Computed values

Fe₃B₂ [#127]
functional: r2SCAN
r2SCAN saturation magnetization μ_0M_s: 1.89 T

Hf₄Fe₄Ge₇ [#139]
functional: r2SCAN
r2SCAN saturation magnetization μ_0M_s: 0.00 T

Li3Ni4Cu [Pmna]
functional: r2SCAN
r2SCAN saturation magnetization μ_0M_s: 0.16 T